SnZn3La8Ba4O20 in P2 by r2SCAN+U -> formation energy -3.09 eV/atom
filled skutterudite LaRu4As12 in Im-3 by r²SCAN -> formation energy -0.56 eV/atom